| crystal | symmetry | system | functional | remark | result |
|---|---|---|---|---|---|
| Ni₃ZnAl₆ | P3̄m1, #164 | - | r2SCAN | - | magnetic moment per atom 0.00 μB per atom |
| ZnS(110) [F4̄3m] deposited on Zn₂PN₃(100) [Cmc2₁] | - | - | r²SCAN+rVV10 with HSE06 band edges | - | VBO (ZnS − Zn₂PN₃) 0.385 eV; CBO (ZnS − Zn₂PN₃) -0.424 eV |
| V₅CoSi₂ | P4̄m2, #115 | partner: Cu(111), face: (1 0 1) | a learned potential, on a structure that it relaxed and DFT didn't | - | MLIP work of adhesion Wad with Cu(111) (MLIP-relaxed structure, no DFT relaxation) 3.81 J/m^2; wetting ratio with Cu(111) from a machine-learned potential (structure relaxed with that potential, not with DFT) 1.07 |
| P21/m Ir4Si5(001) on P63mc GaN(10-10) | - | - | r²SCAN+rVV10 | - | shortest film–substrate distance 1.74 Å; interface dipole (ID) -0.0729 eV |
| film of Nb(110) [Im3̄m] on AlN(112̄0) [P6₃mc], coincidence cell 2 | - | - | r²SCAN+rVV10 | this method failed a lab check: work of separation | work of interfacial separation 2.57 J/m^2 |
| film of Ag(111) [Fm3̄m] on La₂Hf₂O₇(110) [Fd3̄m] | - | - | r²SCAN+rVV10 | - | shortest film–substrate distance 2.28 Å; interface dipole (ID) 1.13 eV |
| P-31c Ti6O(0001) on Fm-3m Li3Sb(111) | - | - | r²SCAN+rVV10 | this method failed a lab check: work of separation | work of interfacial separation 1.36 J/m^2 |
| Sc6Al2N | Fm-3m | element: H | r2SCAN | - | calculated energy gap Eg of the hydrogen-filled host 0.00 eV |